Computed values

| Compound | Space group | System | Method | Remark | Mean electron effective mass [m_e] | observed |
|---|---|---|---|---|---|---|
| arsenic(V) chloride (AsCl$_{5}$) | P6$_{3}$/mmc, no. 194 | - | LDA | - | 0.30 | - |
| Zn4HgS2Te3 | Cm | - | LAK | - | 0.14 | - |
| OsO2F4 | P61 | +1% biaxial strain in the (0001) plane | r2SCAN+rVV10+SOC | doubtful | 6.40 | - |
| ordered AlTa$_{0.5}$Nb$_{0.5}$O$_{4}$ | Cm, no. 8 | -2% isotropic strain within the (100) plane | r2SCAN | doubtful | 1.66 | - |
| Sr2ZrTiO6 | Fm-3m | - | HISS | - | 0.60 | - |
| C$_{7}$H$_{5}$NTe$_{5}$ | P$\bar{1}$, no. 2 | - | HSE06+D3(BJ) | doubtful: the cells may differ in a second way, such as a distortion that only some of them made, so their differences needn't come from the stated change | 1.14 | - |
| GdOH | R-3m | - | HSE06 | - | 0.68 | - |
| 36H-SiC | P3m1 | +3% uniaxial strain along [0001] | r2SCAN | - | 0.55 | unstrained SiC (α, P63mc): electron mass 0.6 m_e (averaged effective mass) |
| CsRbCdFeH$_{6}$ | P3m1, no. 156 | with the lattice vectors of CsRbMgFeH$_{6}$ | N12-SX | - | 1.07 | - |
| SnBr2 | Pnma | +3% uniaxial strain along [001], other dimensions held | rSCAN | - | 0.64 | - |
| Sr$_{2}$CaSn$_{3}$O$_{9}$ | Pm, no. 6 | - | PBEsol | - | 0.41 | - |
| In3GaSe3S | R3m | +2.4% shear strain between [11-20] and [0001] | LDA | - | 0.08 | - |